DFT results

Compound & Space group & System & Method & Remark & Result \\
\hline
gas-phase DEA reaction GeF$_2$Cl$_2$ + e⁻ → GeF$_2$Cl + Cl⁻ & - & - & CCSD(T)//ωB97X-D3(BJ) & not checked against measurements & thermodynamic threshold (T = 0 K) 0.48 eV \\
amorphous hydrogenated silicon carbonitride (a-SiCN:H) containing 39 at.% hydrogen (Si$_{36}$N$_{22}$C$_{28}$H$_{54}$ model) & - & reaction Si-H + CH3OH → Si-OCH3 + H2 of one molecule with one Si-H bond, at one 1.49 Å bond picked as typical, with the attacked Si bonded to 2 H and 2 C, and the leaving H to 1 Si & r2SCAN+rVV10 & this method missed its lab check on reaction energies; the glass is a bond-switching model & reaction free energy (25 °C, 1 bar of each gas, by-product in the gas phase) -0.96 eV; reaction free energy (400 °C, 1 bar of each gas, by-product in the gas phase) -0.77 eV; reaction free energy (900 °C, 1 bar of each gas, by-product in the gas phase) -0.57 eV \\
OH-terminated amorphous Al$_2$O$_3$ (7.2 OH nm⁻²) & - & bis(cyclopentadienyl)dihydridomolybdenum adsorbed on a full inhibitor layer of acetic acid (bound by AcOH + OH* → C2H3O2* + H2O; 5.4 per nm²), less one molecule per cell,, 1.11 nm² cell & r2SCAN+rVV10 & one patch of a glass that a learned potential made; the reference layer relaxed to a lower form; the slab has a lower form & smallest separation between an Mo atom of the molecule and an H atom of an inhibitor 2.86 Å; height of the precursor Mo atom above the topmost heavy atom of the undisturbed layer 0.3 Å; net QTAIM (Bader) charge of the adsorbed species 0.03 e \\
amorphous In-Ga-Zn oxide (In:Ga:Zn = 1:3:6) & - & Zn atom (bonded to 3 O; to 4 O without the defect; 1.75 Å from the defect) at an O vacancy (charge 0; the missing O was bonded to 1 In and 2 Zn; nearest metals Zn at 1.6 Å, Zn at 1.7 Å, In at 1.9 Å, Zn at 3.0 Å and Zn at 3.0 Å) & r²SCAN & not checked against measurements; a learned potential made the glass; with the core hole its sign may differ & Zn 1s binding energy shift without final-state effects, relative to the Zn average in the defect-free film 0.85 eV; initial-state zinc 1s core-electron binding energy minus that of the same atom without the defect 0.92 eV \\
clean TiN(100) & - & reaction [C2H6N]* + Ru(tmm)(CO)3 → [C2H6N]Ru(tmm)(CO)2* + CO (Ru(tmm)(CO)3 = tricarbonyl(trimethylenemethane)ruthenium) at a full inhibitor layer of bis(dimethylamino)dimethylsilane (bound by SiMe2(NMe2)2 → SiC4H12N* + C2H6N*; 1.1 per nm²), 1.78 nm² cell, gas at 10 Pa & transition-state theory on rev-vdW-DF2//r2SCAN+rVV10 & not checked against measurements; its electronic state is in doubt; with estimated vibrations & E$_a$(from adsorbed state, 250 °C) in the Arrhenius rate law 1.69 eV; log10 of the rate constant from the adsorbed state in s⁻¹ at 250 °C -3.2; log10 of the reactive uptake coefficient at 250 °C -20.4 \\
near-interface N dangling bond back-bonded to two Si and one Ga for Si$_3$N$_4$ on polar GaN faces & - & 1.1 Å into the amorphous Si3N4 from interface 1, the Ga face, (0001), of GaN against Si3N4, total charge +1, reaction: N-H + H on an anion → bare N + H2 & r²SCAN & one path at one site in one model; only H's modes are counted; not checked against measurements & ZPE correction to the forward barrier (H) -0.183 eV; forward-barrier shift from zero-point motion with deuterium -0.130 eV; zero-point shift of the backward barrier, protium -0.039 eV; zero-point correction to the reverse barrier with deuterium -0.028 eV; reaction ZPE change, products minus reactants, with ¹H -0.144 eV; zero-point energy correction to the reaction energy, with deuterium -0.102 eV \\
Ge & - & substitutional osmium, at the measured lattice, charge 0 & r²SCAN & - & ⟨q$_{Bader}$⟩ over 4 Ge atoms at 2.4 Å from the defect centre 0.12 e; ⟨q$_{Bader}$⟩ over 12 Ge atoms at 4.0 Å from the defect centre -0.01 e \\
gaseous octafluorocyclobutane (C4F8) & - & C atom (bonded to 2 F and 2 C; one of 4 alike), isolated molecule & r2SCAN+rVV10 & - & min. C-F bond distance 1.33 Å; length of the longest carbon–fluorine bond 1.34 Å; length of the C–C bond 1.57 Å \\
W$_2$CoB$_2$ & Immm, No. 71 & - & r²SCAN & not checked against measurements & open-sheet share of the Fermi surface area 90 %; closed hole pocket share of the Fermi surface area 10 % \\
a-SiO$_2$/a-InGaZnO$_4$ stack (model 2) & - & In atom (bonded to 6 O at 2.07 to 2.29 Å; 2.6 Å into the amorphous InGaZnO4 from the interface) in a stack & r2SCAN ΔSCF on HSE06 geometries & atoms' shifts narrowly missed their lab check; one small model of the interface & In 3d core-electron binding energy shift (ΔCEBE), with the a-InGaZnO$_4$ interior average set to zero 0.03 eV \\
Nb$_3$B$_3$C & Cmcm, No. 63 & r2SCAN structure, axes c < a < b & HSE06 + Boltzmann transport with a constant mean free path & the same calculation in r2SCAN missed its lab check; so anisotropic that a polycrystal's value can lie far from the mean & 1/(e·abs(mean R$_H$)) at 295 K 1.37 ×10²² cm⁻³; Hall mobility at 295 K divided by the mean free path in nm 2.72 cm²/(V s) \\
OH-terminated amorphous SiO$_2$ (4.1 OH nm⁻²) & - & reaction O-H* + HfCp2Me2 → O-Hf(C5H5)Me2* + CpH (HfCp2Me2 = bis(cyclopentadienyl)dimethylhafnium), 1.45 nm² cell & ωB97M-V//r2SCAN+rVV10 & not checked against measurements; one patch of a glass that a learned potential made; the slab has a lower form & reaction energy from the separated reactants to the adsorbed products -0.98 eV; overall energy change of reaction from isolated reactants to isolated products -0.51 eV; desorption energy of the gaseous by-product 0.48 eV \\
ZnO & - & copper on the zinc site complexed with a vacancy on the zinc sublattice, charge +1, spin 2, about C1 symmetry, nucleus: O with 3 Zn at 1.90 to 1.91 Å, 3.77 Å from the atom with the most spin & r2SCAN on HSE06 geometries & the ground state is unsure; sensitive to the k-mesh & ¹⁷O quadrupolar coupling constant C$_Q$ 0.56 MHz; atomic spin population (Voronoi partitioning) 0.174 electrons \\
amorphous mixed oxide of indium, gallium and zinc in the atomic proportions 4:2:3 & - & O atom (bonded to 1 In, 1 Ga and 1 Zn; 3.52 Å from the defect) at interstitial H (charge -1; as a hydroxyl; nearest metals Zn at 2.3 Å, Zn at 2.5 Å, Zn at 2.7 Å, In at 2.7 Å and In at 2.8 Å) & HSE06 on r2SCAN geometries & such values missed their lab check; a learned potential made the glass; it may ionize in a larger cell; metals trap two of the electrons, and in HSE06 such forms are almost never as stable as charge +1 & ¹⁷O quadrupole coupling C_Q (eQV_zz/h) 5.35 MHz \\
the reaction SiClI* → SiI* + Cl* on Si-terminated NiSi2(111) & - & - & r2SCAN+rVV10//rev-vdW-DF2 & the same calculation in rev-vdW-DF2 missed its lab check & reaction barrier measured from the adsorbed reactant 0.22 eV \\
a-Si$_3$N$_4$ with 4.3 NH$_2$/nm² and 4.3 NH/nm² & - & reaction N-H* + WF6 → N-WF5* + HF, 1.16 nm² cell & r2SCAN+rVV10 & not checked against measurements; its edge-sharing tetrahedra may be unusually reactive; one patch of a glass that a learned potential made; the slab has a lower form & reaction energy from the separated reactants to the adsorbed products -0.49 eV; overall energy change of reaction from isolated reactants to isolated products -0.14 eV; desorption energy of the gaseous by-product 0.35 eV \\
wurtzite CdS & - & tungsten at an interstitial site & HSE06 & a lower state may be missing; spin-orbit coupling matters here, and is left out; less sure for a partly filled d or f shell; this method missed its lab check & (3+/1+) charge transition level above the VBM 1.63 eV; (3+/1+) charge transition level below the CBM 0.60 eV \\
Si vacancy near the interface of nitrided SiO2 on 4H-SiC(11-20) & - & 2.2 Å into the 4H-SiC from interface 1 & HSE06 & one site in one model; a metastable level; the defect moves or rebonds away from this site; includes a wider rearrangement of the stack; a broken-symmetry spin state; this method missed its lab check & thermodynamic transition level ε(0/-1) relative to the 4H-SiC valence band maximum 2.48 eV \\
CuAu-I ordered InGaAs$_2$ & P$\bar{4}$m2, No. 115 & vacancy on the indium sublattice, net spin 2 μB at charge -1 and 1 μB at charge -2 & DD-r2SCAN + one-dimensional multiphonon theory with HSE06 coupling & other routes probably dominate; such values missed their lab check badly, and real capture can be far faster & direct multiphonon electron capture cross-section at 300 K, charge state -1 2.2e-22 cm² \\
monoclinic HfO2 & P21/c & vacancy of O, on the O site with 4 Hf neighbours at a mean 2.20 Å, net spin 1 μB at charge -1 and 2 μB at charge -2 & HSE06 & the spin is unsure; such values missed their lab check & reorganization energy in charge state -1, from the optimized geometry of charge state -2 0.71 eV; Huang-Rhys parameter for charge state -1, from the relaxed geometry of charge state -2 19; effective harmonic phonon energy of the q = -1 potential energy curve in the -1/-2 configuration coordinate diagram 27 meV; effective harmonic phonon energy of the q = -2 potential energy curve in the -1/-2 configuration coordinate diagram 26 meV \\
InGaZnO$_4$ with an amorphous structure & - & Zn atom (bonded to 5 O; 3.80 Å from the defect) at an O vacancy (charge 0; the missing O was bonded to 1 In, 1 Ga and 1 Zn; nearest metals In at 1.6 Å, Ga at 1.6 Å, Zn at 2.7 Å, Zn at 3.1 Å and Ga at 3.4 Å) & HSE06 on r2SCAN geometries & such values missed their lab check; a learned potential made the glass & ⁶⁷Zn C_Q 11.8 MHz \\
BN & F-43m & interstitial Cu & r²SCAN & may be far off, from a poor partition & QTAIM charge of the Cu atom with the defect in the +2 charge state 0.92 e; QTAIM charge of the Cu atom with the defect in the +1 charge state 0.54 e; QTAIM charge of the Cu atom with the defect in the -1 charge state 0.52 e \\
gaseous InH3(CO) & - & name: carbonyltrihydridoindium & B2GP-PLYP-D3(BJ)//ωB97X-D3(BJ) & not checked against measurements & vertical ionization energy 10.16 eV; IE_ad (cation made up of loosely associated fragments) 9.16 eV; electron affinity E(optimized neutral) − E(optimized anion) 0.52 eV; anion VDE 1.38 eV \\
Pd$_5$AlI$_2$ & I4/mmm, No. 139 & r2SCAN structure & r2SCAN + spin-orbit coupling & without dispersion, so weakly bound layers or chains may lie too far apart & specific Sharvin conductance, (001) plane 0.0611 ×10¹⁵ S/m²; specific Sharvin conductance, (100) plane 0.186 ×10¹⁵ S/m²; specific Sharvin conductance, (110) plane 0.229 ×10¹⁵ S/m²; specific Sharvin conductance, (101) plane 0.183 ×10¹⁵ S/m²; specific Sharvin conductance, (111) plane 0.227 ×10¹⁵ S/m² \\
RuH(PF$_3$)* dissociation into RuH* and PF$_3$* on Ru(0001) & - & - & RPBE//rev-vdW-DF2 & a bond is so stretched that an adsorbate may be little more than its pieces; a ligand is bound by another atom than usual; the barrier may be far too high, as the path may not begin at the reactant's lowest pose; the path may not begin at the reactant's pose; the saddle is mainly another motion than the bond's breaking & reaction barrier measured from the adsorbed reactant 0.46 eV \\
Mg-doped m-Hf$_{0.5}$Zr$_{0.5}$O$_2$ (P21/c), 6.25 cat% Mg, with 3.12% compensating O vacancies & - & clamped to the polar phase's (001) plane at -2% biaxial strain, in its own lowest orientation, one quasi-random Hf15Zr15Mg2O62 cell & r2SCAN+rVV10 & - & average Born effective charge of Mg 2.24 e; average Born effective charge of Hf 5.10 e; average Born effective charge of Zr 5.19 e; average Born effective charge of O -2.56 e \\
gas-phase dissociation SnMe4⁺ → SnMe3⁺ + CH3 & - & - & ωB97M-V//ωB97X-D3(BJ) & not checked against measurements & 0 K dissociation energy 0.68 eV \\
clean (110) surface of molybdenum & - & surface Mo atom (bonded to H and 10 Mo, and to S of the adsorbate; 0.1 Å above the adsorbate-free surface's top heavy atom) beside reacted BuSH (split into C4H9S (on Mo) and H (on Mo)), coverage 0.89 per nm² & PBEsol ΔSCF on r2SCAN+rVV10 geometries & its lab check passed, but had no case like this; other products may be lower & Mo 3d5/2 binding energy (referenced to the Fermi level, calibrated to one measured line) 227.79 eV; Mo 3d5/2 BE shift from the substrate signal -0.10 eV \\
F diffusion into the Al/Sc-terminated Al$_3$Sc(111) surface & - & 1.1 F atoms/nm², from its most stable site on the surface to that up to 2.15 Å deep & RPBE on rescaled rev-vdW-DF2 geometries & not checked against measurements & E$_a$ (overall, without ZPE) 2.14 eV \\
TaSi$_2$ & P6$_2$22, No. 180 & selenium on the silicon sublattice at the (0001) stacking fault, with a shift of 1/6[2-1-10] & r²SCAN & not checked against measurements & segregation energy at the site closest to the fault plane (negative = bound) -0.291 eV; minimum segregation energy among sites near the fault, negative if attractive -0.589 eV; Δγ per 1% of sites (dilute random solution estimate) -13.2 mJ/m² \\
wurtzite GaN & P63mc & Zn on Ga's site next to a vacancy of N, charge +2, atom: Zn with 3 N at 1.93 to 1.94 Å, part of the defect & r2SCAN ΔSCF & such values missed their lab check, which had only other elements & Zn 2p core-level shift with respect to Zn_Ga in the -1 charge state 2.06 eV; initial-state contribution to the Zn 2p core-level shift relative to substitutional Zn on the Ga site in charge state -1 2.23 eV; final-state component of the Zn 2p CLS (vs. Zn_Ga with q = -1) -0.17 eV \\
reaction CO2* → CO* + O* on Al/Ni-terminated NiAl(110) precovered with 8.5 CO per nm² & - & 0.94 nm² cell & harmonic transition-state theory on rev-vdW-DF2 & this method missed its lab check on clean surfaces' barriers; the surface itself rearranges & log10 k$_f$(200 °C) in s⁻¹ 1.0; log10 k$_f$(300 °C) in s⁻¹ 2.7; log10 k$_f$(400 °C) in s⁻¹ 3.9; log10 of the reverse rate constant in s⁻¹ at 300 °C, per site at unit coverages 1.3; log10 of the reactive sticking coefficient at 300 °C, neglecting site blocking by the layer -10.0 \\